DFT results

[AM05] MgAu2ZnAl [P3m1] (remark: doubtful: it includes the strain energy of another functional's geometry): formation energy per atom = -0.38 eV/atom
[r2SCAN] Os2Ca2SiGeC [Cm, monoclinic]: formation energy per atom = -0.55 eV/atom
[PBEsol] BiHgSrK [F-43m, cubic]: formation energy per atom = -0.59 eV/atom
[MACE-MPA-0 (machine-learned potential)] ZnAg2TiS4 [I-4]: formation energy per atom = -0.69 eV/atom
[r2SCAN] RhSc5 [C2/m, monoclinic]: formation energy per atom = -0.35 eV/atom
[MACE-MPA-0 (machine-learned potential)] MgAu5As [P4/mmm]: formation energy per atom = -0.16 eV/atom
[HSE06] Ti2WMoSi2Ge6 [C2, monoclinic]: formation energy per atom = -0.26 eV/atom
[PBEsol] Fe7MnN2 [I4/mmm, tetragonal] (remark: doubtful): formation energy per atom = -0.12 eV/atom
[PBEsol] Ga2Ni2ScCa [P-3m1, trigonal]: formation energy per atom = -0.54 eV/atom
[r2SCAN+rVV10] WNbCN [Pmma] (remark: doubtful: it includes the strain energy of another functional's geometry): formation energy per atom = -0.57 eV/atom
[TPSS] ordered Mg0.5Cd0.5Cu [Fm-3m, cubic]: formation energy per atom = -0.03 eV/atom
[SCAN] Al2Li2Se3Te [C2, monoclinic] (remark: doubtful: it includes the strain energy of another functional's geometry): formation energy per atom = -1.13 eV/atom
[PET-OMAD-S (machine-learned potential)] Mo4Nb3 [R-3m, rhombohedral]: formation energy per atom = -0.12 eV/atom
[r2SCAN] SnGeBi2Se5 [R3m] (remark: doubtful: it includes the strain energy of another functional's geometry): formation energy per atom = -0.33 eV/atom
[r2SCAN+rVV10] Ni4TiSc [F-43m, cubic]: formation energy per atom = -0.40 eV/atom
[mBEEF] YClIBr [C2, monoclinic] (remark: doubtful: it includes the strain energy of another functional's geometry): formation energy per atom = -2.21 eV/atom
[PBEsol] HfZnCu2S4 [I-42m, tetragonal]: formation energy per atom = -0.80 eV/atom
[mBEEF] TiSiO4 [I-4m2]: formation energy per atom = -3.04 eV/atom
[r2SCAN] SnGaRh6Ca2Ge2 [P-6m2, hexagonal]: formation energy per atom = -0.68 eV/atom
[HSE06] CuRuSr2Si2 [P-4m2, tetragonal] (remark: doubtful: it includes the strain energy of another functional's geometry): formation energy per atom = -0.40 eV/atom
[MACE-MPA-0 (machine-learned potential)] Sr2BiSbO6 [C2/m]: formation energy per atom = -2.21 eV/atom
[MS2] ScCsGeBr6 [P312, trigonal]: formation energy per atom = -1.54 eV/atom
[HSE06] ZnHg3PbS5 [R3m, rhombohedral]: formation energy per atom = -0.38 eV/atom
[r2SCAN] AuSr2 [I4/mmm, tetragonal]: formation energy per atom = -0.55 eV/atom
[PBEsol] AgHf4C2S [P-6m2, hexagonal]: formation energy per atom = -0.98 eV/atom
[PET-OMat-S (machine-learned potential)] Ga4AlN4P [Cm, monoclinic]: formation energy per atom = -0.54 eV/atom
[BEEF-vdW] BaAg4La [F-43m]: formation energy per atom = -0.15 eV/atom
[r2SCAN] ScPd5As [P4/mmm]: formation energy per atom = -0.75 eV/atom
[LDA] AgLaMgSiGe [C222_1, orthorhombic]: formation energy per atom = -0.55 eV/atom
[PET-OMAD-S (machine-learned potential)] AuMoZr2 [P4/mmm, tetragonal]: formation energy per atom = -0.37 eV/atom
[PET-OMat-S (machine-learned potential)] SnGaV4C2 [P-6m2, hexagonal]: formation energy per atom = -0.45 eV/atom
[HSE06] Cu3Ni3Ru3Nb2Ta [P-1, triclinic]: formation energy per atom = -0.19 eV/atom